DFT results

When the interstitial-type Frank partial dislocation in silicon (space group No. 227) (Burgers vector 1/3⟨111⟩, line along ⟨110⟩, fault plane (111), core structure: 5/7 ring, with every atom fourfold, dipole array with cores 19 Å apart) is calculated with DFT (r2SCAN) (remark: the same calculation in HSE06 missed its lab check), the E_HOMO − E_VBM(bulk), with bulk Eg = 0.77 eV is 0.16 eV and the lowest empty electronic level referenced to the bulk Ev (Eg,bulk = 0.77 eV) is 0.42 eV.
We ran DFT (r2SCAN) on the full screw dislocation in germanium (space group No. 227) (Burgers vector 1/2⟨110⟩, line along ⟨110⟩, core structure: shuffle set, in the middle of a six-membered ring, dipole array with cores 19 Å apart) (remark: the same calculation in HSE06 missed its lab check; the cell has little or no gap, so it may not be converged; bands overlap or are partly filled) and found that its E_HOMO − E_VBM(bulk), with bulk Eg = 0.34 eV is 0.09 eV and its lowest empty electronic level referenced to the bulk Ev (Eg,bulk = 0.34 eV) is 0.08 eV.
We ran dielectric-dependent r2SCAN hybrid on r2SCAN geometries on the 30° Shockley partial in BAs (space group F-43m) (Burgers vector 1/6⟨112⟩, line along ⟨110⟩, glide plane (111), core structure: glide set, with its core atoms paired along the line, dipole array with cores 16 Å apart) (remark: the same calculation in HSE06 missed its lab check) and found that its HOMO position above bulk Ev, both cores considered, bulk bandgap 1.9 eV is 0.12 eV and its LUMO energy above the bulk valence-band edge, both cores considered, with a bulk bandgap of 1.9 eV is 1.16 eV.
When the Frank–Shockley partial in AlN (space group P63mc) (Burgers vector 1/6⟨2-203⟩, line along ⟨11-20⟩, fault plane (0001), lowest core structure found, dipole array with cores 16 Å apart) is calculated with DFT (r2SCAN) (remark: the same calculation in HSE06 missed its lab check), the HOMO position above bulk Ev, both cores considered, bulk bandgap 4.91 eV is 2.06 eV and the LUMO energy above the bulk valence-band edge, both cores considered, with a bulk bandgap of 4.91 eV is 3.12 eV.
When the interstitial-type Frank partial dislocation in boron phosphide (space group No. 216) (Burgers vector 1/3⟨111⟩, line along ⟨110⟩, fault plane (111), core structure: 5/7 ring, with every atom fourfold, dipole array with cores 16 Å apart) is calculated with DFT (r2SCAN) (remark: the same calculation in HSE06 missed its lab check; the cell has little or no gap, so it may not be converged; bands overlap or are partly filled), the HOMO position above bulk Ev, both cores considered, bulk bandgap 1.42 eV is 0.51 eV and the LUMO energy above the bulk valence-band edge, both cores considered, with a bulk bandgap of 1.42 eV is 0.51 eV.
We ran DFT (r2SCAN) on the interstitial-type Frank partial dislocation in indium arsenide (space group No. 216) (b = 1/3⟨111⟩, line direction ⟨110⟩, stacking fault on (111), lowest-energy core structure found, dislocation dipole array with core separation 22 Å) (remark: the same calculation in HSE06 missed its lab check; the cell has little or no gap, so it may not be converged; bands overlap or are partly filled) and found that its HOMO position above bulk Ev, both cores considered, bulk bandgap 0.08 eV is 0.45 eV and its LUMO energy above the bulk valence-band edge, both cores considered, with a bulk bandgap of 0.08 eV is 0.49 eV.
We ran HSE06 on r2SCAN geometries on the perfect screw dislocation in GaP (space group F-43m) (Burgers vector 1/2⟨110⟩, line along ⟨110⟩, core structure: shuffle set, in the middle of a six-membered ring, dipole array with cores 19 Å apart) (remark: this method missed its lab check) and found that its E_HOMO − E_VBM(bulk), with bulk Eg = 2.23 eV is 0.20 eV and its lowest empty electronic level referenced to the bulk Ev (Eg,bulk = 2.23 eV) is 1.72 eV.
We ran DFT (r2SCAN) on the 90-degree Shockley partial in zinc telluride (space group No. 216) (b = 1/6⟨112⟩, line direction ⟨110⟩, slip plane (111), lowest-energy core found, periodic dislocation dipole, core separation 20 Å) (remark: the same calculation in HSE06 missed its lab check; the cell has little or no gap, so it may not be converged; bands overlap or are partly filled) and found that its HOMO position above bulk Ev, both cores considered, bulk bandgap 1.8 eV is 0.70 eV and its LUMO energy above the bulk valence-band edge, both cores considered, with a bulk bandgap of 1.8 eV is 0.70 eV.
When the full screw dislocation in aluminum antimonide (space group No. 216) (Burgers vector 1/2⟨110⟩, line along ⟨110⟩, core structure: shuffle set, in the middle of a six-membered ring, dipole array with cores 21 Å apart) is calculated with DFT (r2SCAN) (remark: the same calculation in HSE06 missed its lab check), the E_HOMO − E_VBM(bulk), with bulk Eg = 1.52 eV is 0.22 eV and the lowest empty electronic level referenced to the bulk Ev (Eg,bulk = 1.52 eV) is 1.06 eV.
When the Lomer dislocation in gallium antimonide (space group No. 216) (Burgers vector 1/2⟨110⟩, line along ⟨110⟩, glide plane (001), core structure: 5/7 ring, dipole array with cores 22 Å apart) is calculated with dielectric-dependent r2SCAN hybrid on r2SCAN geometries (remark: the same calculation in HSE06 missed its lab check; the cell has little or no gap, so it may not be converged; an electronic state is unsure; the crystal between the cell's cores is strongly sheared), the HOMO position above bulk Ev, both cores considered, bulk bandgap 0.7 eV is 0.14 eV and the LUMO energy above the bulk valence-band edge, both cores considered, with a bulk bandgap of 0.7 eV is 0.29 eV.
We ran HSE06 on r2SCAN geometries on the Frank partial of interstitial type in ZnS (space group F-43m) (Burgers vector 1/3⟨111⟩, line along ⟨110⟩, fault plane (111), lowest core structure found, dipole array with cores 19 Å apart) (remark: this method missed its lab check) and found that its HOMO position above bulk Ev, both cores considered, bulk bandgap 3.38 eV is 1.00 eV and its LUMO energy above the bulk valence-band edge, both cores considered, with a bulk bandgap of 3.38 eV is 3.14 eV.
We ran dielectric-dependent r2SCAN hybrid on r2SCAN geometries on the perfect dislocation with an angle of 60° between Burgers vector and line direction in carbon (space group No. 227) (Burgers vector 1/2⟨110⟩, line along ⟨110⟩, glide plane (111), core structure: glide set, with a 5/7 ring and its core atoms paired along the line, dipole array with cores 12 Å apart) (remark: the same calculation in HSE06 missed its lab check) and found that its E_HOMO − E_VBM(bulk), with bulk Eg = 5.59 eV is 0.05 eV and its lowest empty electronic level referenced to the bulk Ev (Eg,bulk = 5.59 eV) is 4.59 eV.
We ran DFT (r2SCAN) on the vacancy-type Frank partial dislocation in boron nitride (space group No. 216) (b = 1/3⟨111⟩, line direction ⟨110⟩, stacking fault on (111), lowest-energy core structure found, dislocation dipole array with core separation 12 Å) (remark: the same calculation in HSE06 missed its lab check; the cell has little or no gap, so it may not be converged; bands overlap or are partly filled) and found that its HOMO position above bulk Ev, both cores considered, bulk bandgap 5.0 eV is 1.04 eV and its LUMO energy above the bulk valence-band edge, both cores considered, with a bulk bandgap of 5.0 eV is 1.03 eV.
We ran DFT (r2SCAN) on the full screw dislocation in silicon carbide (space group No. 216) (b = 1/2⟨110⟩, ξ ∥ ⟨110⟩, most favourable core geometry identified, periodic array of dipoles with cores spaced 15 Å) (remark: the same calculation in HSE06 missed its lab check) and found that its E_HOMO − E_VBM(bulk), with bulk Eg = 1.72 eV is 0.40 eV and its lowest empty electronic level referenced to the bulk Ev (Eg,bulk = 1.72 eV) is 1.80 eV.